First-principles data

NiPd15BeBi7 [P1] by r²SCAN → net spin moment 0.00 Bohr magnetons per atom
ZnSc2O4 [Fd-3m] by HSE → net spin moment 0.00 Bohr magnetons per atom
Zr12O23 [P1] by r²SCAN → modulus of rigidity 85 GPa, E-modulus 216 GPa
LiNdCo26Ni14InAl3B12 [R3m] by r²SCAN → bulk modulus B 216 GPa